According to optB88-vdW, TiSnGe2O8 [Imm2] has a computed smallest direct gap of 1.657 eV.
According to HSE06 hybrid DFT, Nb2Pb [I4/mmm] has a formation energy of 0.0 eV per atom.
According to PET-MAD-S 1.6 (machine-learned potential), tetragonal Cd5SSe4 [I-4m2, no. 119] has an elastic constant C44 of 22.27 GPa, a Poisson's ratio (Hill average) of 0.362, a longitudinal speed of sound in a polycrystal of 3.630 km/s, a transverse speed of sound in a polycrystal of 1.689 km/s and an elastic Debye temperature of 186.3 K.
At the DFT (PBEsol) level, cubic iron niobium fluoride FeNbF6 [Fm-3m, no. 225] (+0.5% biaxial strain in the (001) plane) (remark: without LO-TO splitting) shows a highest zone-center phonon frequency of 549 cm⁻¹.
According to AM05, tetragonal lithium strontium silver oxide LiSr2AgO4 [P4/mmm, no. 123] (-3% uniaxial strain along [001]) (remark: without LO-TO splitting) has a highest zone-center phonon frequency of 564 cm⁻¹.
At the PET-OMat-S (machine-learned potential) level, orthorhombic intermetallic Y2Ir2Ag [Immm, no. 71] shows a lowest optical phonon at the zone centre (negative if imaginary) of 76.65 cm⁻¹.
According to OFR2, Ta7Ir [Pm-3] has a density of states within about 0.2 eV of the Fermi level of 0.842 states/eV per atom.
At the r2SCAN meta-GGA level, orthorhombic strontium bismuth oxide Sr2Bi2O7 [Imma, no. 74] (+0.5% biaxial strain in the (010) plane) shows a volume of 15 Å³ per atom.
At the r2SCAN meta-GGA level, orthorhombic magnesium zinc telluride MgZnTe2 [Pmc2_1, no. 26] shows a longest distance from Mg to its first shell of neighbours of 2.801 Å.
At the HISS level, tetragonal intermetallic MgCdSc8Zr2 [I4/mmm, no. 139] (+1.6% biaxial strain in the (110) plane) shows a density of states within about 0.4 eV of the Fermi level of 0.980 states/eV per atom, an energy relative to the unstrained cell of 5.625 meV/atom and a mean in-plane stress, positive in tension of 2.305 GPa.
At the SOGGA level, tetragonal H4La2S2Sr [I4/mmm, no. 139] shows a hole mass (harmonic mean over directions) of 0.394 m_e, a shear modulus (Hill average) of 45.28 GPa, a Young's modulus (Hill average) of 111.2 GPa, an elastic constant C11 of 147.7 GPa and an elastic constant C12 of 48.39 GPa.
According to mBEEF, monoclinic As3SbSn4Sr2 [Cm, no. 8] has an energy of mixing from SrSn2Sb2 and SrSn2As2 in the R-3m structure of 9.627 meV/atom.
According to r2SCAN-L, HgBe3Se4 [P-43m] has a formation energy of -0.6 eV per atom.
At the DFT (PBEsol) level, tetragonal calcium cadmium tin phosphide CaCdSn2P4 [I-4, no. 82] shows a bulk modulus of 56 GPa.
At the r2SCAN meta-GGA level, InGaBAs3 [Imm2] shows a volume of 21 Å³ per atom.
At the rigid-ion Morse (force field) level, ZrGeO4 [I-4m2] (remark: doubtful: it relaxed to a cell whose proportions differ from the given one's by over 8%) shows a lowest optical phonon at the zone centre (negative if imaginary) of 162.7 cm⁻¹.
According to PET-OMat-S (machine-learned potential), orthorhombic Cs3HgRb3Te3Zn2 [Imm2, no. 44] has a highest zone-centre vibration of the computed cell of 73.50 cm⁻¹ and an energy of mixing from CsRbHgTe and CsRbZnTe in the F-43m structure of -0.213 meV/atom.
At the evGW0@r2SCAN level, fluorite-type strontium dichloride [Fm-3m, no. 225] (+1.2% biaxial strain in the (111) plane) shows a computed band gap of 8.0 eV. As measured, unstrained SrCl2 (Fm-3m) has a band gap of 7.5 eV.
According to HSE06 hybrid DFT, tetragonal Cd2PbS2Te [I-4m2, no. 119] (remark: without LO-TO splitting) has a highest zone-center phonon frequency of 251 cm⁻¹.
According to HSE06 hybrid DFT, orthorhombic disodium acetylide [Immm, no. 71] has a computed band gap of 4.8 eV.
According to PET-OMat-S (machine-learned potential), tetragonal magnesium beryllium mercury sulfide MgBeHg2S4 [I-42m, no. 121] has a volume of 22 Å³ per atom.
According to HSE06 hybrid DFT, tetragonal Pb5S4Te [I-4m2, no. 119] has a volume of 38 Å³ per atom.
According to DFT-LDA, tetragonal copper silicide Cu4Si [I4/m, no. 87] has a density of states within about 0.2 eV of the Fermi level of 0.245 states/eV per atom, a shear modulus (Hill average) of 65.33 GPa, a Young's modulus (Hill average) of 175.9 GPa, an elastic constant C11 of 267.9 GPa, an elastic constant C12 of 154.6 GPa and an elastic constant C13 of 158.6 GPa.
According to HSE06 hybrid DFT, hexagonal intermetallic HfPtZn [P-62m, no. 189] has a volume of 17 Å³ per atom.